Simulation summary

| crystal | symmetry | case | theory | result |
|---|---|---|---|---|
| TiCoNiCu | Pmmm | Au substituting for Ni, 1 in 8 | r2SCAN | lattice constant a 3.365 Å; lattice constant b 3.646 Å; lattice constant c 3.856 Å; mean distance from the doped site to its 12 nearest neighbours 2.632 Å; change in volume per atom 2.178 % |
| CaMg3O4 | Cmmm, orthorhombic | calcium-site bismuth (Bi_Ca), 1 of 6 replaced | r2SCAN | lattice constant a 6.296 Å; lattice constant b 8.782 Å; lattice constant c 3.090 Å; mean distance from the doped site to its 6 nearest neighbours 2.403 Å; change in volume per atom 2.099 % |